When 1L-AlOCl/1L-CdPSe<sub>3</sub> is calculated with r²SCAN+rVV10 with HSE06 band edges, the ΔE<sub>c</sub> (AlOCl relative to CdPSe<sub>3</sub>) is 2.46 eV.